Task: estimate the r2SCAN+rVV10 result for a C atom (in C9H17HfN2O3; bonded to H, O and 2 C; one of 2 alike) of the adsorbed product of the step O-Hf(C5H5)(NMe2)2* + O3 → O-Hf(NMe2)2(C5H5O3)* (earlier: HfCp(NMe2)3 binds at O-H and loses NMe2 as HNMe2) on low-cristobalite SiO<sub>2</sub> (101) facet terminated by single silanols at 4.9/nm² (surface coverage 0.61 nm⁻²) (remark: the product may have lower forms).
Answer: bonded C–H distance 1.09 Å, bonded C–O distance 1.44 Å, length of the shortest carbon–carbon bond 1.54 Å, longest C-C bond distance 1.56 Å and vertical offset Δz from the highest non-H atom of the pre-adsorption surface 1.7 Å